Simulation summary

According to RPBE, an Ag3 Ga1 Pt3(0001) slab in P-6m2 (remark: on the Pt3Ag side of (0001), next to Pt) has a RPBE activation energy for O2 dissociation from the gas phase of 1.01 eV and a DFT-RPBE transition state energy for dissociative chemisorption of O2 of 1.01 eV.